Formula  Space group  Functional  Shear modulus [GPa]  Young's modulus [GPa]  measured
orthorhombic Li2MnGeO4  Pmn21  r2SCAN+U  41  106  -
hexagonal Sc6GaSi2  P-62m  DFT (r2SCAN)  54  133  -
orthorhombic SrLaAuSi3  Fmmm  DFT (r2SCAN)  56  138  -
monoclinic Li2V3Si3O10  C2/c  r2SCAN+U  59  148  -
monoclinic Ti5VC6  C2/m  DFT (LDA)  209  507  -
tetragonal V5Si4  P41212  DFT-PBEsol  91  236  -
orthorhombic Li2BaIn  Pmmn  DFT (r2SCAN)  8  21  -
monoclinic Na2Sn2Se3  P21/c  r2SCAN+rVV10  11  30  -
orthorhombic Pr2Ni2Sn  Immm  DFT (r2SCAN)  25  69  -
Hf3Os3GeSb2  P-62m  DFT (r2SCAN)  80  212  -
CaV3O8  P21/m  r2SCAN+U  28  71  -
BaCuSiTe3  Pc  DFT (r2SCAN)  13  33  -
La2Mn3CuGe4  P-4m2  DFT (r2SCAN)  55  136  -
zinc-blende CdTe  F-43m  DFT (r2SCAN)  14  38  shear modulus 14.2 GPa, Young's modulus 37 GPa (zincblende)
Ge2SiSe6  C2/c  r2SCAN+rVV10  15  37  -
orthorhombic Sc2CuGa3  Pmm2  DFT (r2SCAN)  66  160  -